Calculations on the band of the torsion of OH bonded to Si (one mode per cell) at the reacting site before the step Hf-O-H* + SiMe3(NMe2) → Hf-O-SiMe3* + HNMe2 (earlier: HfCl4 binds at O-H and loses Cl as HCl, then H2O replaces the grafted group's Cl with OH, releasing HCl (three times)) on α-cristobalite SiO₂(101) surface with 4.9 single silanol groups per nm² (1.6 nm² cell) with GGA-PBEsol (remark: such values missed their lab check in r2SCAN+rVV10) yield a wave number (harmonic) of 869 1/cm.